CCSD(T)//ωB97X-D3(BJ) predicts that the gas-phase dissociative electron attachment e⁻ + SiMe2(NHMe) → SiMe(NHMe) + CH3⁻ (remark: not checked against measurements) has a thermochemical onset at 0 K of 1.91 eV.
DFT (PBEsol) predicts that tetragonal intermetallic Hf₂Cd (space group I4/mmm) (r2SCAN structure) has an areal ballistic conductance for transport normal to the (001) plane of 0.354 ×10¹⁵ S/m², an areal ballistic conductance for transport normal to the (100) plane of 0.475 ×10¹⁵ S/m², an areal ballistic conductance for transport normal to the (110) plane of 0.523 ×10¹⁵ S/m², an areal ballistic conductance for transport normal to the (101) plane of 0.474 ×10¹⁵ S/m² and an areal ballistic conductance for transport normal to the (111) plane of 0.522 ×10¹⁵ S/m².
r2SCAN meta-GGA predicts that a Zn atom (neighbours O at 1.92, 1.95 and 2.02 Å; H at 1.65 Å; nearest metal Zn at 2.99 Å; 1.65 Å from the defect) at an O vacancy holding one H (charge -1; as H on metal; the missing O was bonded to 1 In, 2 Ga and 1 Zn; nearest metals Ga at 1.7 Å, Ga at 1.7 Å, Zn at 1.9 Å, In at 2.6 Å and Ga at 3.2 Å) in amorphous indium gallium zinc oxide with an atomic ratio of In:Ga:Zn = 1:3:6 (remark: not checked against measurements; a learned potential made the glass; metals trap two of the electrons, and in HSE06 such forms are almost never as stable as charge +1; without the cell's charged background, about 0.2 eV higher per unit of positive charge; with the core hole its sign may differ) has an initial-state Zn 1s core-level binding energy shift relative to the Zn average in the defect-free film of 0.38 eV and a ΔEB(Zn 1s, initial state) with respect to the same site in the defect-free cell of 0.27 eV.
r2SCAN meta-GGA predicts that hexagonal yttrium nickel boride YNi₄B (space group P6/mmm) (remark: not checked against measurements) has an electron-phonon coupling strength λ of 0.230, a transport e-ph coupling strength in the a direction, λtr,a of 0.219, a transport electron-phonon coupling strength λtr for current along c of 0.224 and an ωln (log-averaged phonon frequency) of 19.3 meV.
HSE06 ΔSCF on r2SCAN geometries gives a native Ga interstitial (Gaᵢ) in beta-gallium oxide (charge +1, atom: Ga with 4 O at 1.95 to 2.04 Å and 1 Ga at 2.26 Å, part of the defect) (remark: such values missed their lab check, which had only other elements) a Ga 2p core-level binding energy shift relative to the average over Ga sites in the perfect crystal of -0.40 eV.
PBE0-D3(BJ) predicts that the gas-phase reaction SbH2(OMe) → SbH3 + HCHO (remark: not checked against measurements) has a ΔH(298 K) of reaction of 93.1 kJ mol⁻¹ and an entropy of reaction at 298 K and 1 bar of 143 J/(mol K).
HSE06 on r2SCAN geometries predicts that an O atom (bonded to 1 In and 2 Ga at 1.82 to 2.21 Å) in a-In-Ga-O (cation ratio In:Ga = 1:1) (defect-free, quenched sample 2) (remark: such values missed their lab check; a learned potential made the glass) has a ¹⁷O quadrupole coupling constant (C_Q) of 4.64 MHz.
r2SCAN meta-GGA predicts that a Zn atom (bonded to 4 O; 3.93 Å from the defect) at interstitial H (charge -1; as H on metal; nearest metals Ga at 1.6 Å, In at 2.6 Å, Zn at 2.7 Å, In at 3.4 Å and Ga at 3.6 Å) in amorphous InGaZnO4 of low density (4.75 g/cm³) (remark: not checked against measurements; a learned potential made the glass; usually not the lowest form at this charge; without the cell's charged background, about 0.2 eV higher per unit of positive charge; with the core hole its sign may differ) has an initial-state Zn 1s core-level binding energy shift relative to the Zn average in the defect-free film of -0.21 eV and a ΔEB(Zn 1s, initial state) with respect to the same site in the defect-free cell of 0.09 eV.
RPBE on rescaled r2SCAN geometries gives the V_Al–F complex in cubic purple plague (space group Fm3̄m) (F next to 1 Al) (remark: not checked against measurements; it has a very soft mode at the vacancy, so its vibrations are rough) a F–vacancy binding energy (relative to interstitial F, positive for attraction, with r2SCAN ZPE correction) of 0.78 eV.
RPBE on rescaled r2SCAN geometries predicts that a free-standing 0.77 nm diameter [111] nanowire of Ag (space group Fm-3m) (19 atoms per repeat) (remark: not checked against measurements) has an energy ΔE above the bulk crystalline phase (T = 0 K) of 0.418 eV/atom and a (E − E_bulk)/A at 0 K (A the nominal surface area) of 0.71 J/m2.
HSE06-D3(BJ)//r2SCAN+rVV10 gives the etch reaction 1/2 In2O3(s) + 3 HCl(g) + 2 PEt3(g) → InCl3(PEt3)2(g) + 1.5 H2O(g) of bulk In2O3 (space group Ia-3) (remark: only r2SCAN+rVV10 has a lab check's verdict) a ΔE_rxn per atom removed (overall reaction) of -3.10 eV.
r2SCAN meta-GGA gives an In atom (bonded to 5 O; 3.58 Å from the defect) at an O vacancy holding one H (charge -1; as H on metal; the missing O was bonded to 3 In; nearest metals In at 1.5 Å, In at 2.1 Å, In at 2.4 Å, Zn at 2.4 Å and In at 3.6 Å) in a-In-Zn-O (cation ratio In:Zn = 2:1) (remark: not checked against measurements; a learned potential made the glass; it may ionize in a larger cell; metals trap two of the electrons, and in HSE06 such forms are almost never as stable as charge +1; includes a lasting rearrangement of the glass; without the cell's charged background, about 0.2 eV higher per unit of positive charge; with the core hole its sign may differ) an initial-state In 1s core-level binding energy shift relative to the In average in the defect-free film of 0.30 eV and a ΔEB(In 1s, initial state) with respect to the same site in the defect-free cell of 0.06 eV.
r2SCAN meta-GGA gives an O atom (bonded to 3 In; 3.16 Å from the defect) at interstitial H (charge -1; as a hydroxyl; nearest metals In at 2.5 Å, In at 2.7 Å, Zn at 2.8 Å, Zn at 2.8 Å and In at 2.9 Å) in amorphous indium gallium zinc oxide with an atomic ratio of In:Ga:Zn = 2:1:1 (remark: such values missed their lab check; a learned potential made the glass; the structure isn't a minimum in HSE06; metals trap two of the electrons, and in HSE06 such forms are almost never as stable as charge +1; includes a lasting rearrangement of the glass) a ¹⁷O quadrupole coupling constant (C_Q) of 4.14 MHz and a ηQ of 0.59.
r2SCAN meta-GGA predicts that monoclinic P21/c ZrO₂ co-doped with Ga (3.12%) and Nb (3.12%) on the cation sublattice (stress-free, one quasi-random Zr30GaNbO64 cell) (remark: not checked against measurements) has a mean optical dielectric constant of 4.89.
r2SCAN+rVV10 predicts that the band of the As-H stretch of AsH bonded to three Ga (6 modes per cell) on GaAs(110), with one OH on each top Ga and one H on each top As (1.4 nm² cell) has a harmonic freq. (intensity-weighted avg.) of 2216 cm-1, an anharmonicity-corrected wavenumber (Morse model) of 2137 cm-1 and a harmonic freq. (deuterated, H → D) of 1577 cm-1.
scalar-relativistic Hartree-Fock gives an isolated pair of neutral Li and Mo atoms (lowest electronic state found, relative to the separate atoms) (remark: not checked against measurements) a two-body interaction energy at 0.35 Å separation of 796.4 eV, a two-body interaction energy at 0.4 Å separation of 568.4 eV, a two-body interaction energy at 0.45 Å separation of 412.6 eV, a two-body interaction energy at 0.5 Å separation of 305.3 eV, a two-body interaction energy at 0.6 Å separation of 177.0 eV and a two-body interaction energy at 0.7 Å separation of 109.5 eV.